ωB97M-V//r2SCAN+rVV10 predicts that the reaction H* + H* → H2(g) (recombinative desorption) at the two atoms of one dimer (In-H and P-H) on otherwise bare InP(001)(2×4) mixed-dimer surface (periodic surface cell, 2.77 nm²) (remark: r2SCAN+rVV10 missed its lab check on barriers) has a forward activation energy of 1.67 eV and a reverse activation energy from the adsorbed products of 1.29 eV.